{"formula": "methylated a-SiO2 (SiOCH model) with 2.8 Si-CH3 and 1.4 OH per nm²", "case": "reaction OH* + PhSH → SPh* + H2O (PhSH = benzenethiol), A = 1.45 nm² per cell", "xc": "optB88-vdW//r²SCAN+rVV10", "remark": "r2SCAN+rVV10 missed its lab check on barriers; one patch of a glass that a learned potential made; the slab may have a lower form", "ΔE‡ (from the adsorbed state) [eV]": 1.92, "transition-state energy referenced to the reactants at infinite separation [eV]": 0.90}
{"formula": "dimerized Si(100)-(2×1) surface saturated with one H atom per dimer atom", "case": "reaction AsH3 → AsH2* + H* (opening one of the surface's Si-Si bonds), A = 1.18 nm² per cell", "xc": "optB88-vdW//r²SCAN+rVV10", "remark": "r2SCAN+rVV10 missed its lab check on barriers", "ΔE‡ (from the adsorbed state) [eV]": 1.74, "transition-state energy referenced to the reactants at infinite separation [eV]": 1.47}